DFT results

[harmonic transition-state theory on optB88-vdW//rev-vdW-DF2] CH₃C(C)CHC(CH₃)CH₂O* + O* → CH₃C(C)CHC(CH₃)CHO* + OH* on Ru(0001) (remark: the same calculation in rev-vdW-DF2 missed its lab check on barriers): log10 of the forward rate constant in s⁻¹ at 200 °C, per site at unit coverages = -4.3, log10 of the forward rate constant in s⁻¹ at 300 °C, per site at unit coverages = -1.2, log10 of the forward rate constant in s⁻¹ at 400 °C, per site at unit coverages = 1.0, log10(k_rev/s⁻¹) at 300 °C, per site at unit coverages = 1.3
[harmonic transition-state theory on rev-vdW-DF2] surface reaction MoO₂F₂(ads) + SiH₃(ads) → MoO₂F(ads) + SiH₃F(ads) on Mo(110) (remark: this method missed its lab check on barriers; only an estimate, as no saddle converged): log10 of the forward rate constant in s⁻¹ at 200 °C, per site at unit coverages = 6.8, log10 of the forward rate constant in s⁻¹ at 300 °C, per site at unit coverages = 7.8, log10 of the forward rate constant in s⁻¹ at 400 °C, per site at unit coverages = 8.5, log10(k_rev/s⁻¹) at 300 °C, per site at unit coverages = 3.7